Computed values

(101) surface of α-cristobalite SiO2 with a single-silanol density of 4.9 nm⁻², surface O atom (bonded to Si, and to Ni of the adsorbate; level with the adsorbate-free surface's top heavy atom) beside the adsorbed product of the step O-Ni(C5H5)* + HCOOH → O-Ni(O2CH)* + CpH (earlier: NiCp2 binds at O-H and loses Cp as CpH), coverage 0.61 per nm² by PBEsol ΔSCF on r2SCAN+rVV10 geometries (remark: its lab check passed, but had no case like this; the product may have lower forms) => O 1s binding energy (referenced to the vacuum level of the adsorbate-free surface, calibrated to one measured line) 536.43 eV, O 1s BE shift from the substrate signal -1.51 eV
hydroxylated m-HfO2(-111) with terminal and bridging OH coverages of 2.3 and 2.3 nm⁻², surface O atom (bonded to H and Hf, and to Si of the adsorbate; 0.2 Å above the adsorbate-free surface's top heavy atom) beside intact adsorbed SiMe2Cl2, coverage 0.76 per nm² by HSE06 ΔSCF on r2SCAN+rVV10 geometries (remark: its lab check passed, but had no case like this; partly dissociated, with a bond stretched by over 18%; at best metastable, as a reacted form is lower) => O 1s binding energy (referenced to the vacuum level of the adsorbate-free surface, calibrated to one measured line) 538.01 eV, O 1s BE shift from the substrate signal 2.82 eV